Computed values

| Compound | Symmetry | Theory | Remark | Hole eff. mass (directional harmonic avg.) [m_e] |
|---|---|---|---|---|
| ScGaO3 | Cm | rVV10 | doubtful | 1.975 |